{"compound": "BaPdO3", "space_group": "P6_3mc", "system": "(10-10) face, 19.6 Å film", "method": "DFT (PBEsol)", "surface energy [J/m²]": 0.49}